Calculated properties

hybrid DFT (HSE06) gives Zr2TiPd2In3 (space group Amm2, No. 38) (remark: doubtful: the cell isn't fully relaxed) a formation energy from the elements of -0.6 eV per atom. DFT (r2SCAN) predicts that Ti6NbMoGe4 (space group C2/m, No. 12) has a formation energy from the elements of -0.5 eV per atom. MACE-MPA-0 (machine-learned potential) predicts that HfTiMoAu (space group P4mm, No. 99) has a formation energy from the elements of -0.4 eV per atom. MACE-MPA-0 (machine-learned potential) gives Fe6SnGe (space group P4/mmm, No. 123) a formation energy from the elements of 0.0 eV per atom.